Calculated properties

amorphous In-Ga-Zn oxide (In:Ga:Zn = 5:1:3), O atom (bonded to 2 In and 2 Zn; 3.21 Å from the defect) (the lower in coupling of 2 such) at an O vacancy holding one H (charge +1; as H on metal; the missing O was bonded to 3 In and 1 Zn; nearest metals Zn at 1.8 Å, In at 2.2 Å, In at 2.3 Å, In at 2.5 Å and In at 3.6 Å) by HSE06 on r2SCAN geometries (remark: such values missed their lab check; a learned potential made the glass) => ¹⁷O quadrupole coupling constant (C_Q) 3.22 MHz